Simulation summary

Compound  Symmetry  Theory  Density of states within about 0.4 eV of the Fermi level [states/eV per atom]  Energy relative to the P4/mmm order with 100% unlike pairs [meV/atom]
tetragonal HfTiIr4Zn2  I-4m2, No. 119  PBEsol  0.369  74.59